| compound | space group | case | experiment | functional | electron effective mass [m_e] |
|---|---|---|---|---|---|
| Bi2LaInO6 | R3 | - | - | vdW-DF3-opt2 | 1.15 |
| Zn4SSe2Te | C222 | - | - | DFT (r2SCAN) | 0.14 |
| CdZn2Ca3S3Se3 | Cm | - | - | DFT (r2SCAN) | 0.24 |
| Si2C3 | C2/m | -1% uniaxial strain along [100] | - | PBEsol+D3(BJ) | 0.58 |
| MgB2O4 (magnesium metaborate) | I4/m | - | - | DFT (r2SCAN) | 0.62 |
| Cd3Mg2Te5 | R3m | +2.4% biaxial strain in the (0001) plane, other dimensions held | - | DFT (LDA) | 0.07 |
| PbSnLi8O8 | Amm2 | - | - | DFT (PBEsol) | 0.53 |
| TiO2 (titanium(IV) oxide) | Pnma | - | TiO2 (anatase, I41/amd): electron mass = 1 m_e (approximate) | DFT (PBEsol) | 2.17 |